First-principles data

With PBEsol on HSE06 geometries, we obtain for S on N's site next to a vacancy of Ga in wurtzite GaN in P63mc (charge 0, spin 1, about C1 symmetry, nucleus: Ga with 4 N at 1.93 to 1.97 Å, 1.93 Å from the atom with the most spin) (remark: the isotropic part lacks core polarization) an isotropic hf interaction constant a of ⁶⁹Ga of -38.7 MHz and a ⁶⁹Ga anisotropic hyperfine parameter b (A∥ = a + 2b) of 0.67 MHz.